According to HSE06 hybrid DFT, the F–Mg complex (FO–MgAl) in θ-alumina (charge +1, spin 1/2, on the O site with 3 Al at a mean 1.83 Å and the Al site with 6 O at a mean 1.93 Å, about C1 symmetry, nucleus: O with 2 Al at 1.83 to 1.98 Å and 1 Mg at 2.10 Å, with the most spin) (remark: HSE06, which gave the structure, may spread the hole too far) has a ¹⁷O HFC principal value A_ii (lowest in magnitude) of 70.0 MHz, a ¹⁷O HFC principal value A_ii (second largest in magnitude) of 70.7 MHz, a ¹⁷O HFC principal value A_ii (greatest in magnitude) of -293 MHz and a core-polarisation term of the isotropic ¹⁷O HFCC of 102 MHz. According to HSE06 hybrid DFT, a substitutional Y impurity at the Ge site (YGe) in α-quartz germanium dioxide (P3121, #152) (charge +2, spin 3/2, about C1 symmetry, nucleus: O with 1 Ge at 1.71 Å and 1 Y at 1.98 Å, 2.96 Å from the atom with the most spin) (remark: a lower, rearranged state exists; a state with opposed spins is lower; the ground state is unsure) has a ¹⁷O HFC principal value A_ii (lowest in magnitude) of -0.22 MHz, a ¹⁷O HFC principal value A_ii (second largest in magnitude) of 0.36 MHz, a ¹⁷O HFC principal value A_ii (greatest in magnitude) of -7.37 MHz and a core-polarisation term of the isotropic ¹⁷O HFCC of 2.29 MHz.